{"formula": "ordered InSb0.5As0.5", "sg": "P3m1, trigonal", "xc": "PBE+D3(BJ)", "lowest zone-center optical phonon frequency (negative if imaginary) [cm-1]": 31.11}
{"formula": "Pt6GaAs", "sg": "P4/mmm, tetragonal", "xc": "PET-OMAD-S (machine-learned potential)", "lowest zone-center optical phonon frequency (negative if imaginary) [cm-1]": -62.25}
{"formula": "ordered W0.5Mo0.5Te2", "case": "sheet, under an in-plane biaxial strain of +1.6%", "xc": "r²SCAN", "lowest zone-center optical phonon frequency (negative if imaginary) [cm-1]": 71.94}
{"formula": "2H-WSe2", "sg": "P63/mmc, hexagonal", "case": "+1% strain applied along the [11-20] axis", "xc": "PBE+D3(BJ)", "lowest zone-center optical phonon frequency (negative if imaginary) [cm-1]": 25.95}
{"formula": "WCoCuAl", "sg": "Pmm2", "xc": "MACE-MPA-0 (machine-learned potential)", "remark": "doubtful: it relaxed to a cell whose proportions differ from the given one's by over 8%", "lowest zone-center optical phonon frequency (negative if imaginary) [cm-1]": 111.3}
{"formula": "WTiO4", "sg": "Cmmm", "xc": "GGA-PBE", "lowest zone-center optical phonon frequency (negative if imaginary) [cm-1]": 139.1}
{"formula": "SnSi2Ge3", "sg": "Imm2", "case": "-1.2% biaxial strain in the (001) plane", "xc": "GGA-PBE", "lowest zone-center optical phonon frequency (negative if imaginary) [cm-1]": 62.44}
{"formula": "MnFe2", "sg": "P-3m1, trigonal", "case": "-4.5% (0001) biaxial strain", "xc": "r²SCAN", "lowest zone-center optical phonon frequency (negative if imaginary) [cm-1]": 161.2}